PBEsol gives PdCuAl2 in Fm-3m a formation energy from the elements of -0.6 eV/atom.
PBEsol gives Fe4Pd3Pt in C222 a formation energy from the elements of 0.0 eV/atom.
r2SCAN+rVV10 predicts that K2PbGeBr6 in R3 (remark: doubtful: it includes the strain energy of another functional's geometry) has a formation energy from the elements of -1.4 eV/atom.
r2SCAN gives MnLi5 in Cmmm (remark: not the ground state) a formation energy from the elements of 0.1 eV/atom.
PBEsol+D3(BJ) predicts that Cs3RbAg2P2 in Pm has a formation energy from the elements of -0.4 eV/atom.
PET-MAD-S 1.6 (machine-learned potential) predicts that La5AgS8 in F-43m has a formation energy from the elements of -2.1 eV/atom.
HSE06 gives Rb4PbP2 in R-3m a formation energy from the elements of -0.1 eV/atom.
RPA@r2SCAN predicts that ZrTiSn2C4 in P3m1 has a formation energy from the elements of 0.3 eV/atom.
PBEsol predicts that Hf3TaC4 in I4/mmm has a formation energy from the elements of -1.0 eV/atom.
MACE-MPA-0 (machine-learned potential) predicts that NaInSTe in Cc has a formation energy from the elements of -0.7 eV/atom.
SevenNet-l3i5 (machine-learned potential) gives Rb2PtTe2 in Immm a formation energy from the elements of -0.8 eV/atom.
SevenNet-0 (machine-learned potential) predicts that BeSe2 in C2/m has a formation energy from the elements of -0.3 eV/atom.